Calculated properties

Calculations on orthorhombic BaS4Tm2 (Pnma) (at 300 kelvin) with r2SCAN+rVV10 yield a cubic forces at classical thermal displacements percent of harmonic of 18, a four phonon percent of heat carrying phonons scattering of 4 and a tunnelling percent of conductivity of 4.
Calculations on monoclinic AuRhS2 (C2/c) (at 600 kelvin) with r2SCAN yield a cubic forces at classical thermal displacements percent of harmonic of 21, a four phonon percent of heat carrying phonons scattering of 17 and a tunnelling percent of conductivity of 2.
Calculations on GaP (P42/mnm) (at 600 K) with r2SCAN yield a cubic forces at classical thermal displacements percent of harmonic of 24, a four phonon percent of heat carrying phonons scattering of 22 and a tunnelling percent of conductivity of 1.
Calculations on spinel GeNi2O4 (at 300 kelvin) with r2SCAN+U yield a cubic forces at classical thermal displacements percent of harmonic of 16, a four phonon percent of heat carrying phonons scattering of 3 and a tunnelling percent of conductivity of 1.